DFT results

Im-3m Fe(100) on Fm-3m NaCl(100) by r2SCAN+rVV10 (remark: this method failed a lab check: work of separation) -> work of separation W_sep 0.358 J m⁻²
P4/nmm LaOF(101) on P63/mmc InSe(0001) by r2SCAN+rVV10 -> work of separation W_sep 0.378 J m⁻², minimum distance across the interface d_min 3.38 Å, interface dipole barrier 0.147 eV
I4/mmm SnF4(001) on P4/nmm CaHI(001) by r2SCAN+rVV10 -> work of separation W_sep 0.278 J m⁻², minimum distance across the interface d_min 3.18 Å, interface dipole barrier 0.402 eV
Pnma GeSe(100) on R-3m CuGaO2(01-12) by r2SCAN+rVV10 -> work of separation W_sep 0.543 J m⁻², minimum distance across the interface d_min 2.75 Å, interface dipole barrier -0.192 eV
cubic Ag(110)/cubic ZnSe(110) junction by r2SCAN+rVV10 (remark: this method failed a lab check: work of separation) -> work of separation W_sep 0.826 J m⁻²
I-42d CuGaTe2(110) on I-42d CuInTe2(110) by r2SCAN+rVV10 -> work of separation W_sep 0.956 J m⁻², minimum distance across the interface d_min 2.57 Å, interface dipole barrier 0.0681 eV
hexagonal Ru(0001)/rhombohedral PdCoO2(01-15) junction by r2SCAN+rVV10 -> work of separation W_sep 3.17 J m⁻², minimum distance across the interface d_min 2.14 Å, ΔΦ (Ru relative to PdCoO2) 0.671 eV
cubic TiRu(100)/cubic MgO(100) junction, lattice match 2 by r2SCAN+rVV10 (remark: this method failed a lab check: work of separation) -> work of separation W_sep 2.55 J m⁻²
hexagonal Ti3Al(0001)/cubic GaAs(110) junction by r2SCAN+rVV10 (remark: this method failed a lab check: work of separation) -> work of separation W_sep 2.44 J m⁻²
cubic ZrN(100)/cubic ScAl3(100) junction by r2SCAN+rVV10 -> work of separation W_sep 1.75 J m⁻², minimum distance across the interface d_min 2.25 Å, ΔΦ (ZrN relative to ScAl3) -2.31 eV
cubic MgO(100)/tetragonal Ca4Sb2O(001) junction by r2SCAN+rVV10 -> work of separation W_sep 0.519 J m⁻², minimum distance across the interface d_min 2.37 Å, interface dipole barrier -0.835 eV
SiO2(001) [P41212]/tetragonal HfO2(001) junction by r2SCAN+rVV10 -> work of separation W_sep 3.06 J m⁻², minimum distance across the interface d_min 1.64 Å, interface dipole barrier 1.27 eV